DFT results

With DD-PBE0 on HSE06 geometries, we obtain for Au on Ge's site in rutile GeO2 (space group P42/mnm) (charge 0, spin 1/2, about C2h symmetry) a net spin on all the Au atoms of 0.44 electrons, a net spin on all the Ge atoms of 0.01 electrons and a net spin on all the O atoms of 0.55 electrons.
Calculations on Au on C's site in C (space group Fd-3m) (charge +2, spin 1/2, about C3v symmetry) with DD-PBE0 on HSE06 geometries yield a net spin on all the Au atoms of 0.16 electrons and a net spin on all the C atoms of 0.84 electrons.